First-principles data

Pt$_2$PdAl (space group P4/mbm) was studied in DFT-r2SCAN, where its distance between the nearest platinum and aluminum atoms equals 2.51 Å and its distance between the nearest palladium and aluminum atoms equals 2.69 Å.

TaW$_3$ (space group Cmcm) was studied in DFT-r2SCAN, where its interband imaginary permittivity ε″ at 3 eV equals 19 and its interband imaginary permittivity ε″ at 5 eV equals 19.